Calculated properties

Q: What does r2SCAN give for the (215) surface of Dy5AuTl4 (space group P4/mmm)?
A: The surface energy is 0.98 J/m2.

Q: What does PBEsol, with independent particles give for orthorhombic Sc3As2S (space group Immm) (gap: HSE06, wavelength: 365, period: 100, width: 30, height: 150)?
A: The film's refractive index n at 365 nm is 2.81 and the film's extinction coefficient k at 365 nm is 2.05.